First-principles data

In3 La3 Rh2 in P6̄2m, No. 189 / PBEsol / elastic constant C33 93.64 GPa / elastic constant C44 36.78 GPa / Poisson's ratio (Hill average) 0.340 / longitudinal speed of sound in a polycrystal 3.693 km/s / transverse speed of sound in a polycrystal 1.820 km/s / elastic Debye temperature 208.9 K
ordered Hf₀.₅Zr₀.₅VGe in I4mm, No. 107 / HSE06 / elastic constant C33 326.0 GPa / elastic constant C44 107.9 GPa / Poisson's ratio (Hill average) 0.272
ScAg2Zn3 in P6/mmm / HSE06 / elastic constant C33 196.7 GPa / elastic constant C44 45.49 GPa / Poisson's ratio (Hill average) 0.270 / longitudinal speed of sound in a polycrystal 4.613 km/s / transverse speed of sound in a polycrystal 2.588 km/s / elastic Debye temperature 330.7 K
ordered La₃Zn₂Al₀.₅In₀.₅ in I4/mmm, No. 139 / PBEsol / elastic constant C33 69.19 GPa / elastic constant C44 38.04 GPa / Poisson's ratio (Hill average) 0.294 / longitudinal speed of sound in a polycrystal 3.616 km/s / transverse speed of sound in a polycrystal 1.952 km/s / elastic Debye temperature 218.8 K
At3 Ba4 H4 I1 in I4mm, No. 107 / optB88-vdW / elastic constant C33 27.20 GPa / elastic constant C44 17.88 GPa / Poisson's ratio (Hill average) 0.256 / longitudinal speed of sound in a polycrystal 2.794 km/s / transverse speed of sound in a polycrystal 1.600 km/s / elastic Debye temperature 168.7 K
Cu1 Ge2 Mg4 Pt1 in P6̄m2, No. 187 / PBEsol / elastic constant C33 116.4 GPa / elastic constant C44 36.91 GPa / Poisson's ratio (Hill average) 0.312 / longitudinal speed of sound in a polycrystal 4.553 km/s / transverse speed of sound in a polycrystal 2.382 km/s / elastic Debye temperature 305.8 K
Co2 Cr1 in P6₃/mmc, No. 194 / r²SCAN / elastic constant C33 549.7 GPa / elastic constant C44 115.6 GPa / Poisson's ratio (Hill average) 0.289 / longitudinal speed of sound in a polycrystal 7.110 km/s / transverse speed of sound in a polycrystal 3.872 km/s / elastic Debye temperature 589.1 K
ordered In₀.₈Al₀.₂P₀.₂Sb₀.₈ in R3m, No. 160 / r²SCAN / elastic constant C33 96.81 GPa / elastic constant C44 21.85 GPa / Poisson's ratio (Hill average) 0.289 / Vickers hardness (empirical estimate) 3.591 GPa / longitudinal speed of sound in a polycrystal 3.927 km/s / transverse speed of sound in a polycrystal 2.139 km/s
Au3 Bi1 Se4 in I4̄2m, No. 121 / PBEsol / elastic constant C33 70.79 GPa / elastic constant C44 14.08 GPa / highest zone-centre vibration of the computed cell 176.1 cm⁻¹ / Poisson's ratio (Hill average) 0.436 / longitudinal speed of sound in a polycrystal 3.023 km/s / transverse speed of sound in a polycrystal 1.019 km/s
SrSn2 in P-3m1 / PBEsol / elastic constant C33 43.13 GPa / elastic constant C44 27.99 GPa / Drude plasma energy (mean over directions) 1.800 eV / Drude plasma energy (in the basal plane) 2.005 eV / Drude plasma energy (along c) 1.294 eV / resistivity times mean free path, ρλ (mean over directions) 86.44 10⁻¹⁶ Ω m²
Al3 N2 P1 in I4̄m2, No. 119 / HSE06 / elastic constant C33 180.2 GPa / elastic constant C44 107.9 GPa / Poisson's ratio (Hill average) 0.275 / Vickers hardness (empirical estimate) 12.35 GPa / longitudinal speed of sound in a polycrystal 9.445 km/s / transverse speed of sound in a polycrystal 5.265 km/s
ordered Ti₃In₀.₅Ga₀.₅ in P6̄m2, No. 187 / PBEsol / elastic constant C33 238.4 GPa / elastic constant C44 46.99 GPa / Poisson's ratio (Hill average) 0.317 / longitudinal speed of sound in a polycrystal 5.689 km/s / transverse speed of sound in a polycrystal 2.945 km/s / elastic Debye temperature 384.6 K
C2 S1 Si1 Zr4 in P6̄m2, No. 187 / PBEsol / elastic constant C33 309.9 GPa / elastic constant C44 139.3 GPa / Poisson's ratio (Hill average) 0.230 / longitudinal speed of sound in a polycrystal 7.270 km/s / transverse speed of sound in a polycrystal 4.306 km/s / elastic Debye temperature 570.4 K
Sb1 Y1 Zr1 in P4/nmm, No. 129 / HSE06 / elastic constant C33 170.1 GPa / elastic constant C44 49.15 GPa / Poisson's ratio (Hill average) 0.286
Zr3RhAl3Ge2 in P-62m / PBEsol / elastic constant C33 222.3 GPa / elastic constant C44 88.36 GPa / Poisson's ratio (Hill average) 0.315 / longitudinal speed of sound in a polycrystal 5.764 km/s / transverse speed of sound in a polycrystal 2.995 km/s / elastic Debye temperature 388.3 K
Ag2 B1 Se4 Tl1 in I4̄, No. 82 / PBEsol / elastic constant C33 73.63 GPa / elastic constant C44 18.00 GPa / Poisson's ratio (Hill average) 0.381 / longitudinal speed of sound in a polycrystal 3.532 km/s / transverse speed of sound in a polycrystal 1.551 km/s / elastic Debye temperature 182.4 K